1. baddeleyite-type hafnium dioxide, Ru<sub>Hf</sub>, charge 0, spin 1, about C1 symmetry, nucleus: O with 1 Ru at 1.92 Å and 2 Hf at 2.07 to 2.16 Å, 1.92 Å from the atom with the most spin: DD-PBE0 on HSE06 geometries a<sub>iso</sub>(¹⁷O) -3.64 MHz, anisotropic ¹⁷O hyperfine coupling constant b (A∥ = a + 2b) -6.35 MHz, oxygen-17 quadrupole coupling constant (QCC) -4.55 MHz, N↑ − N↓ in the atom's Voronoi cell 0.104 electrons
2. TiN (100), bare, reaction C2H3O2* → C2H3O* + O* at a full inhibitor layer of acetic acid (bound by AcOH → C2H3O2* + ½ H2; 5.6 per nm²), 1.78 nm² cell: transition-state theory on rev-vdW-DF2//r2SCAN+rVV10 (remark: r2SCAN+rVV10 missed its lab check on layers' densities and losses; faster ways of decomposing weren't searched; the product can fall back, so it assumes a further step that takes 1 s; the products may lie far above their lowest places) log10 of the net rate per site in s⁻¹ at 150 °C, ignoring competing reactions -24.8, log10 of the net rate per site in s⁻¹ at 250 °C, ignoring competing reactions -20.1, log10 of the net rate per site in s⁻¹ at 350 °C, ignoring competing reactions -16.8, log10 of the net rate per site in s⁻¹ at 450 °C, ignoring competing reactions -14.5
3. amorphous phase of InGaZnO<sub>4</sub> (3 K/ps quench), Zn atom (with a share of the trapped electrons; neighbours O at 1.96, 2.21 and 2.31 Å; nearest metal Zn at 2.53 Å; 1.57 Å from the defect) at an O vacancy holding one H (charge -1; as H on metal; the missing O was bonded to 2 Ga and 2 Zn; nearest metals Zn at 1.3 Å, Zn at 1.6 Å, Ga at 2.3 Å, In at 2.8 Å and Ga at 3.2 Å): HSE06 ΔSCF on r2SCAN geometries (remark: not checked against measurements; a learned potential made the glass; it may ionize in a larger cell; metals trap two of the electrons, and in HSE06 such forms are almost never as stable as charge +1; without the cell's charged background, about 0.2 eV higher per unit of positive charge) XPS chemical shift ΔE<sub>b</sub> of the Zn 2p level relative to its mean in the defect-free film -0.29 eV
4. clean Ru(0001), reaction [C5H7O2]* + RuCpEt(CO)2 → [C5H7O2]Ru(C5H5)Et(CO)* + CO (RuCpEt(CO)2 = dicarbonyl(cyclopentadienyl)(ethyl)ruthenium) at a full inhibitor layer of acetylacetone (enol) (bound by Hacac → C5H7O2* + ½ H2; 2.5 per nm²), less one molecule per cell,, 1.57 nm² cell: rev-vdW-DF2//r2SCAN+rVV10 (remark: not checked against measurements; from a constrained structure, not a true saddle) transition-state energy relative to the separated reactants 0.56 eV, activation barrier relative to the adsorbed state 1.31 eV